Q: What does B2GP-PLYP-D3(BJ)//ωB97X-D3(BJ) give for the gas-phase ion-pair formation e⁻ + InMe(SH) → In(SH)⁺ + CH3⁻ + e⁻ (remark: not checked against measurements)?
A: The reaction threshold energy from thermochemistry at 0 K is 9.28 eV.